First-principles data

According to GGA-PBEsol, hexagonal NbSi2 has a mass per unit volume of 5.741 g/cm^3, an average nearest-neighbor distance of 2.570 Å, a lattice parameter a of 4.770 Å, a length of lattice vector c of 6.565 Å and a mean distance between the niobium site and the 10 closest atoms of 2.693 Å. When NbSi2 (P6222) is measured, the density is 5.69 g/cm³ (hexagonal, from X-rays) and a = 4.785, c = 6.576 Å (CrSi2 type (C40), X-ray diffraction).